Calculated properties

When an O atom (bonded to 1 In and 2 Ga; 3.95 Å from the defect) at interstitial H (charge +1; as a hydroxyl; nearest metals Zn at 2.4 Å, In at 2.5 Å, Zn at 2.8 Å, Zn at 2.9 Å and Ga at 3.2 Å) in low-density amorphous structure of InGaZnO₄ at 4.75 grams per cubic centimetre is calculated with HSE06 on r²SCAN geometries (remark: such values missed their lab check; a learned potential made the glass; includes a lasting rearrangement of the glass), the C_Q (e²qQ/h) of ¹⁷O is 6.35 MHz.